First-principles data

ZrLiSi (P-6m2) by PET-OMAD-S (machine-learned potential) → bulk modulus 95 GPa
BaPtBiO6 (P312), -1% uniaxial strain along [11-20] by DFT-HSE06 (remark: doubtful: the cells may differ in a second way, such as a distortion that only some of them made, so their differences needn't come from the stated change) → density of states within about 0.2 eV of the Fermi level 0.269 states/eV per atom, energy relative to the unstrained cell -9.255 meV/atom, uniaxial stress, positive in tension 0.282 GPa
TaTi2InB (P4/mmm) by PET-OMat-S (machine-learned potential) → bulk modulus 143 GPa
TiAg3 (P63/mmc), +2% biaxial strain in the (0001) plane by DFT-r2SCAN (remark: doubtful) → lowest optical phonon at the zone centre (negative if imaginary) -156.2 cm⁻¹
LaCuOTe (P4/nmm) by vdW-DF2 → lowest optical phonon at the zone centre (negative if imaginary) -27.81 cm⁻¹
CdIn2PbAs4 (I-42m) by DFT-HSE06 → energy of formation -0.2 eV/atom
GaAlS2Se (Cm) by DFT-r2SCAN (remark: doubtful) → mean electron mass 0.27 m_e
La3Au3SbAs2H3 (R3) by WC (remark: doubtful: it includes the strain energy of another functional's geometry) → energy of mixing from LaAuAsH and LaAuSbH in the P3m1 structure 3.843 meV/atom
CsNa2LaI6 (R3) by DFT-PBEsol → volume 44 Å³/atom
Cd2Mn3SSe4 (R3m), on the lattice of Cd2Zn3SSe4 by DFT-r2SCAN → lowest optical phonon at the zone centre (negative if imaginary) 19.82 cm⁻¹
Ca2NBr (R3m) by DFT-PBEsol → mean electron mass 0.82 m_e
LaYTl2S4 (P2/m), +1.6% biaxial strain in the (001) plane by MACE-MPA-0 (machine-learned potential) → energy relative to the unstrained cell 3.527 meV/atom, mean in-plane stress, positive in tension 1.231 GPa
beta-Ga2O3 (C2/m), +1.2% biaxial strain in the (100) plane by DFT-r2SCAN → lowest optical phonon at the zone centre (negative if imaginary) 110.1 cm⁻¹, mean electronic relative permittivity 3.801, long-wavelength refractive index (mean over directions) 1.950; vs observed: unstrained Ga2O3 (C2/m): refractive index = 1.88 (single crystal, at 980 nm, higher of two values); unstrained Ga2O3 (β, C2/m): electronic permittivity = 3.57
NbPtIn (F-43m) by PET-OMat-S (machine-learned potential) (remark: without LO-TO splitting) → top optical phonon 179 cm-1
SiC (P3m1), +1.5% uniaxial strain along [11-20] by GLLB-SC → calculated band gap 2.8 eV; vs observed: unstrained SiC (phase not stated): band gap = 3.3 eV
Sc2AgGa3 (Pmm2) by vdW-DF3-opt1 → volume 18 Å³/atom
Sn3TeSe5 (P3m1) by optB88-vdW → energy of formation -0.3 eV/atom
LaIrAl (P-62m) by DFT-r2SCAN → volume 21 Å³/atom
AgCl (P63mc) by DFT-PBEsol → lattice constant a 4.198 Å, lattice constant c 6.677 Å, density 4.670 g/cm³, mean distance to the nearest neighbour 2.543 Å; vs observed: AgCl (face centered cubic, Fm-3m): density = 5.56 g/cm³
CsRb2Ir3Se6 (Cm) by DFT-PBEsol → energy of formation -0.6 eV/atom
VMn3 (Pm-3m) by HSEsol → volume 11 Å³/atom
Y2Cu2Sn (Cmmm) by DFT-r2SCAN → elastic Debye temperature 268.9 K
CuHg2AlS4 (I-42m) by PET-OMAD-S (machine-learned potential) → volume 21 Å³/atom
NbOClBr2 (C2) by DFT-PBEsol → mean electron mass 3.50 m_e